First-principles data

Calculations on glassy Si0.42Mg0.38Ta0.2OxNy (N/(N+O) = 0.24) with HSE06 (remark: a learned potential made the glass) yield a calculated bandgap energy with band tails included of 4.10 eV.
Calculations on glassy Si0.79Ta0.21OxNy (N/(N+O) = 0.21) with HSE06 (remark: a learned potential made the glass) yield a calculated bandgap energy with band tails included of 4.11 eV.
Calculations on glassy SiO2-Al2O3 (25 mol% Al2O3, balance SiO2) with HSE06 (remark: a learned potential made the glass) yield a calculated bandgap energy with band tails included of 5.74 eV.
Calculations on glassy MgO-SiO2 (35 mol% SiO2, balance MgO) with HSE06 (remark: a learned potential made the glass) yield a calculated bandgap energy with band tails included of 5.25 eV.
Calculations on glassy Si0.6Al0.4OxNy (N/(N+O) = 0.26) with r2SCAN (remark: a learned potential made the glass) yield a calculated bandgap energy with band tails included of 3.74 eV.
Calculations on glassy Ta2O5-doped SiO2 (14.3 mol% Ta2O5) with HSE06 (remark: a learned potential made the glass) yield a calculated bandgap energy with band tails included of 5.36 eV.
Calculations on glassy Al2O3-SiO2 (48.5 mol% SiO2, balance Al2O3) with HSE06 (remark: a learned potential made the glass) yield a calculated bandgap energy with band tails included of 5.41 eV.